{"compound": "CuAl4Sb3Te2", "space_group": "I-4m2", "method": "HSE06", "calculated energy gap [eV]": 1.57}
{"compound": "monoclinic Cs₃NaPd₂C₄", "space_group": "Cm, #8", "method": "HSE06", "calculated energy gap [eV]": 2.22}
{"compound": "monoclinic SrCaIn₄Sb₂As₂", "space_group": "P2₁/m, #11", "method": "HSE06+D3", "calculated energy gap [eV]": 0.67}
{"compound": "Ag6Hg2ZrTiNb6O24", "space_group": "R3", "method": "r2SCANh", "calculated energy gap [eV]": 2.53}
{"compound": "rhombohedral CsTa(BO₃)₂", "space_group": "R-3m, #166", "method": "HSE06", "calculated energy gap [eV]": 4.55}
{"compound": "cubic hafnium monosilicide (HfSi)", "space_group": "F-43m, #216", "method": "HSE06+D3", "calculated energy gap [eV]": 0.46}
{"compound": "orthorhombic ScZr₅CuTe₂", "space_group": "Amm2, #38", "method": "r2SCAN+rVV10", "calculated energy gap [eV]": 0.00}
{"compound": "cubic Tl₂Si₂O₅", "space_group": "Fm-3m, #225", "method": "HSE06", "calculated energy gap [eV]": 4.03}